compound & space group & system & method & calculated VBM–CBM gap [eV] \\
\hline
tetragonal Mn₃BeTe₄ & P-4m2, No. 115 & under uniaxial strain of +0.75% in the [110] direction & HSE06 hybrid DFT & 2.46 \\
Sr2GeO4 & Fddd & +1.6% uniaxial strain along [100] & HSE06 hybrid DFT & 5.17 \\
hexagonal GaAgSc & P-6m2, No. 187 & - & DFT (PBEsol) & 0.00 \\
tetragonal BiCu₂In₂Sb & P-4m2, No. 115 & under 4 GPa pressure & HSE06 hybrid DFT & 0.00 \\
tetragonal AlIn₂Sb₃ & I4/mmm, No. 139 & - & HISS+SOC & 0.00 \\
orthorhombic Sr₃BaO₈ & Pmm2, No. 25 & shear strain of +3.38% between the [001] and [100] directions & DD-r2SCANH & 6.02 \\
orthorhombic NiMg₂Se₄ & Imma, No. 74 & - & DFT-LDA & 0.00 \\
cubic RhKCs₂Cl₆ & Fm-3m, No. 225 & constrained to the Cs₂AgRhCl₆ lattice & r2SCAN meta-GGA & 2.19 \\